* rutile MgF2 (P42/mnm), Ga on Mg's site: r²SCAN d_min(Ga–F), q = -1 2.25 Å, Ga off-site displacement, q = -1 0.04 Å